crystal, system, theory, remark, result
nitrided SiO2 on Si0.75Ge0.25(110) pseudomorphically strained to Si, "N dangling bond (backed by two Si) with O in place of the N (charge 0; 0.1 Å into the amorphous SiO2 from the interface; nearest its centre are O at 0.0 Å, Si at 1.6 Å and Si at 1.6 Å) in a stack", PBEsol on HSE06 geometries, atoms' shifts narrowly missed their lab check; one small model of the interface, "initial-state Ge 2p binding energy shift due to the defect, for a single atom 3.9 Å from the defect centre 0.02 eV; initial-state Si 2p binding energy shift due to the defect, for a single atom 3.9 Å from the defect centre 0.00 eV"
SiO2 on fully relaxed (001) Si0.25Ge0.75, "Ge dangling bond (backed by two Ge and one Si) (charge 0; spin moment 1 μB; 0.5 Å into the Si0.25Ge0.75 from the interface; nearest its centre are Ge at 0.0 Å, Si at 2.5 Å and Ge at 2.5 Å) in a stack", PBEsol on HSE06 geometries, atoms' shifts narrowly missed their lab check; one small model of the interface; the alloy is an ordered stand-in, "initial-state Ge 2p binding energy shift due to the defect, for a single atom 3.8 Å from the defect centre 0.01 eV; initial-state Ge 2p binding energy shift due to the defect, for a single atom 3.9 Å from the defect centre 0.01 eV; initial-state O 1s binding energy shift due to the defect, for a single atom 3.9 Å from the defect centre -0.02 eV; initial-state O 1s binding energy shift due to the defect, for a single atom 4.0 Å from the defect centre -0.01 eV; initial-state Si 2p binding energy shift due to the defect, for a single atom 4.0 Å from the defect centre 0.00 eV; initial-state Si 2p binding energy shift due to the defect, for a single atom 4.1 Å from the defect centre -0.01 eV"